## Pd5AuIn2 (I4/mmm), neutral In-on-Pd antisite (next to 4 In and 8 Pd), 32-atom cell
HSE06 results
remark: doubtful
DOS near EF (about ±0.4 eV): 0.184 states/eV per atom

## SnNiHf4 (P4/mcc), (101) facet, slab thickness = 4.2 Å
vdW-DF3-opt2 results
DOS near EF (about ±0.2 eV): 1.004 states/eV per atom

## Hf3Co2Si4 (C2/m), neutral vacancy on the cobalt sublattice, supercell of 27 atoms
HSEsol results
DOS near EF (about ±0.4 eV): 0.362 states/eV per atom

## VTi3Te6 (R-3)
PBEsol results
DOS near EF (about ±0.4 eV): 0.718 states/eV per atom
spin polarization near the Fermi level: 12.36 %
maximum site-projected spin moment: 1.690 μB

## Co7P4 (P-6m2), neutral hydrogen in an interstitial position, supercell of 33 atoms
r2SCAN results
DOS near EF (about ±0.4 eV): 0.471 states/eV per atom
spin polarization near the Fermi level: -25.12 %
total magnetic moment per cell: 7.735 μB
maximum site-projected spin moment: 1.559 μB

## Ga2Zr5Sb (Fmmm), antimony-site tin, 1 out of 4
LDA results
DOS near EF (about ±0.4 eV): 1.173 states/eV per atom

## CaPtP (Pmc21)
r²SCAN+D3(BJ) results
calculated gap between the highest occupied and lowest unoccupied levels: 0.000 eV

## NiSi2 (Fm-3m), Pb substituting for Ni, 1 in 16
r2SCAN results
DOS near EF (about ±0.4 eV): 0.331 states/eV per atom

## VP4, slab cut parallel to the (001) plane, thickness ≈ 8 Å, Sb substituted for the outermost P
PBEsol+DMFT results
calculated band-gap energy: 0.00 eV

## SnAg6Sr2 (P-3m1)
PBEsol results
mean atomic volume: 22.2 Å^3/atom

## Sc6SbSe5 (C2/m)
r2SCAN results
cell length a: 6.793 Å
lattice constant b: 11.76 Å
c: 6.788 Å
volumetric mass density: 5.109 g/cm3
average nearest-neighbor distance: 2.729 Å
average distance d_avg from Sb to the 6 nearest atoms: 2.859 Å

## Ga2Mg5Ba (Immm), (010) facet, slab thickness = 12.2 Å
r2SCAN results
average nearest-neighbor distance: 2.868 Å
film thickness (nucleus to nucleus): 10.94 Å
smallest interatomic separation: 2.717 Å

## Al6Ga2Co (P-62m)
OFR2 results
DOS near EF (about ±0.2 eV): 0.262 states/eV per atom

## Ga3RuTb (Pm-3m), ruthenium-site silver, 1 out of 6
optPBE-vdW results
DOS near EF (about ±0.4 eV): 1.050 states/eV per atom
spin polarization near the Fermi level: -62.74 %
maximum site-projected spin moment: 5.693 μB

## GaPt4Ca2Si3 (P-4m2), neutral platinum on the silicon site (5-fold site), supercell of 40 atoms
r²SCAN+SOC results
DOS near EF (about ±0.4 eV): 0.459 states/eV per atom

## SnIn6P4As2Sb (C2), dopant pair: middle
PBEsol results
remark: doubtful: the reference from which the result counts may be unsound
pair interaction energy (negative = attractive): 0.006 eV

## α-LiN3, (010) facet, slab thickness = 11.5 Å
HISS results
calculated band-gap energy: 5.68 eV

## Al2Ru (I4/mmm), ruthenium-site hafnium, 1 out of 9
r2SCAN results
remark: doubtful: the moment doesn't fit the electron count, so bands are partly filled on this k-mesh
total magnetic moment per cell: 2.37 μB
maximum site-projected spin moment: 0.664 μB

## Cu4Pt3 (C2/m), (100) facet, slab thickness = 5.2 Å
HSE06 results
DOS near EF (about ±0.2 eV): 0.345 states/eV per atom

## Cu3Ba2O5 (C2/m)
r2SCAN results
DOS near EF (about ±0.4 eV): 0.304 states/eV per atom

## Au4Nb (R-3m), (0001) facet, slab thickness = 11.9 Å
LDA results
DOS near EF (about ±0.2 eV): 0.497 states/eV per atom

## CoRuZrSc (P4mm), (110) facet, slab thickness = 6.7 Å
HSE06 results
remark: doubtful
electron work function: 4.20 eV

## BiIr2O6 (P-31m)
HSE06 results
remark: not the ground state
total magnetic moment per atom: 0.33 Bohr magnetons per atom

## VTiZr2S8 (P-3m1), neutral vacancy on the sulfur sublattice (site 1 of 4), relative to the pure elements, supercell of 36 atoms
r²SCAN+D3(BJ) results
E_form: 1.98 eV